DFT results

| Crystal | Symmetry | Theory | σ_abs/V for a small spherical nanoparticle in water at λ = 400–700 nm [μm²/μm³] | σ_abs/V for a small spherical nanoparticle in water at λ = 700–1350 nm [μm²/μm³] |
|---|---|---|---|---|
| YMg3Au2 | Pmc21 | r2SCAN | 18 | 4.1 |